amorphous HfO₂ bearing 6.7 OH groups per square nanometer, O atom (bonded to C and Hf; accepting an H bond from O) of intact adsorbed Hf(OMe)4, coverage 0.84 × 10¹⁴ cm⁻² by PBEsol ΔSCF on r2SCAN+rVV10 geometries (remark: its lab check passed, but had no case like this; one small patch, and a learned potential made the glass) -> O 1s XPS peak position on a binding-energy scale zeroed at the adsorbate-free surface's vacuum level and calibrated with one measured line 536.07 eV, XPS chemical shift of O 1s from the substrate component 1.56 eV
hydroxylated β-Ga₂O₃(010) (5.8 terminal OH/nm², 5.8 bridging OH/nm²), surface O atom (bonded to 2 Ga, and to Ga of the adsorbate; 1.7 Å below the adsorbate-free surface's top heavy atom) beside the adsorbed product of the step O-H* + GaMe3 → O-GaMe2* + CH4, coverage 0.73 × 10¹⁴ cm⁻² by HSE06 ΔSCF on r2SCAN+rVV10 geometries (remark: its lab check passed, but had no case like this; the product may have lower forms) -> O 1s XPS peak position on a binding-energy scale zeroed at the adsorbate-free surface's vacuum level and calibrated with one measured line 535.98 eV, XPS chemical shift of O 1s from the substrate component 0.22 eV
orthorhombic Hf₀.₅Zr₀.₅O₂ sandwiched between W(001) electrodes with 6.0 additional O atoms/nm², O atom (bonded to 1 Al at 1.80 Å, 1 W at 2.01 Å and 1 Zr at 2.20 Å; bonded to the added Al; 1.9 Å into the orthorhombic Hf0.5Zr0.5O2 from the electrode's outer plane that the polarization points towards) at Al on Zr's site (3.1 Å into the orthorhombic Hf0.5Zr0.5O2 from the electrode's outer plane that the polarization points towards) in a stack by PBEsol ΔSCF on r2SCAN geometries (remark: atoms' shifts narrowly missed their lab check; one small model of the interface; the stack has a lower, rebuilt form; the oxide's binding energies are probably too high) -> O 1s core-level binding energy referenced to EF and calibrated against one experimental peak 530.39 eV
amorphous Al₂O₃ bearing 7.2 OH groups per square nanometer, surface O atom (bonded to H and 2 Al; donating an H bond to O; 2.5 Å below the adsorbate-free surface's top heavy atom) beside intact adsorbed SiH2, coverage 0.90 × 10¹⁴ cm⁻² by HSE06 ΔSCF on r2SCAN+rVV10 geometries (remark: its lab check passed, but had no case like this; one small patch, and a learned potential made the glass; the surface is metastable, as it has a lower form; at best metastable, as a reacted form is lower; a bond of the surface opens) -> O 1s XPS peak position on a binding-energy scale zeroed at the adsorbate-free surface's vacuum level and calibrated with one measured line 538.13 eV, XPS chemical shift of O 1s from the substrate component 2.14 eV
dried amorphous SiO2, with strained, exposed Si and 1.4 free OH per nm², surface O atom (bonded to Si, and to Si of the adsorbate; 0.8 Å below the adsorbate-free surface's top heavy atom) beside reacted Si2Cl6 (split into Cl5Si2 (on O) and Cl (on Si)), coverage 0.69 per nm² by HSE06 ΔSCF on r2SCAN+rVV10 geometries (remark: its lab check passed, but had no case like this; one small patch, and a learned potential made the glass; the surface is metastable, as it has a lower form; other products may be lower) -> O 1s XPS peak position on a binding-energy scale zeroed at the adsorbate-free surface's vacuum level and calibrated with one measured line 538.12 eV, XPS chemical shift of O 1s from the substrate component -0.04 eV
La-doped HfO₂/SiO₂ gate stack on Si(001), mean line of the regular O atoms inside the amorphous SiO2 on the channel's upper face in a stack by PBEsol ΔSCF on HSE06 geometries (remark: one small model of the interface) -> O 1s core-electron binding energy (CEBE) from the Si VBM, anchored to one measured line 532.57 eV
bare anatase TiO2(101), surface O atom (bonded to 3 Ti, and to Hf of the adsorbate; 0.5 Å below the adsorbate-free surface's top heavy atom) beside the adsorbed product of the step HfCl4 → HfCl3* + Cl*, coverage 0.86 per nm² by PBEsol ΔSCF on r2SCAN+rVV10 geometries (remark: its lab check passed, but had no case like this; the product may have lower forms) -> O 1s XPS peak position on a binding-energy scale zeroed at the adsorbate-free surface's vacuum level and calibrated with one measured line 536.10 eV, XPS chemical shift of O 1s from the substrate component 0.43 eV
pristine TiN (100) facet, O atom (bonded to N, and to Ti of the surface) of intact adsorbed N2O, coverage 0.86 × 10¹⁴ cm⁻² by RPBE ΔSCF on r2SCAN+rVV10 geometries (remark: its lab check passed, but had no case like this; at best metastable, as a reacted form is lower) -> O 1s core-level binding energy relative to EF (calibrated against one experimental peak) 531.44 eV
fluorinated wurtzite ZnO(10-10), with 11.9 F per nm² by HSE06 ΔSCF on r2SCAN+rVV10 geometries (remark: its lab check passed, but had no case like this; the surface is metastable, as it has a lower form) -> oxygen 1s ionisation energy (interior line, approx. 6 Å below the surface, relative to vacuum, calibrated against a single measured line) 537.24 eV
bare NiAl(110), O atom (bonded to C and Ti, and to Al of the surface; one of 3 alike) of intact adsorbed Ti(OMe)4, coverage 1.08 per nm² by PBEsol ΔSCF on r2SCAN+rVV10 geometries (remark: its lab check passed, but had no case like this) -> O 1s core-level binding energy relative to EF (calibrated against one experimental peak) 531.92 eV
hydroxylated rutile SnO2(110), with 4.7 terminal OH and 4.7 bridging OH per nm², surface O atom (bonded to Sn, and to Hf of the adsorbate; level with the adsorbate-free surface's top heavy atom) beside the adsorbed product of the step O-H* + HfCl4 → O-HfCl3* + HCl, coverage 0.78 × 10¹⁴ cm⁻² by PBEsol ΔSCF on r2SCAN+rVV10 geometries (remark: its lab check passed, but had no case like this; the product may have lower forms) -> O 1s XPS peak position on a binding-energy scale zeroed at the adsorbate-free surface's vacuum level and calibrated with one measured line 535.22 eV, XPS chemical shift of O 1s from the substrate component -0.72 eV
H_fcc/Ru(0001) at θ_H = 1, O atom (bonded to O, and to Ru of the surface; one of 2 alike) of intact adsorbed O3, coverage 0.99 × 10¹⁴ cm⁻² by r2SCAN ΔSCF on r2SCAN+rVV10 geometries (remark: at best metastable, as a reacted form is lower; a bond of the surface opens) -> O 1s core-level binding energy relative to EF (calibrated against one experimental peak) 530.38 eV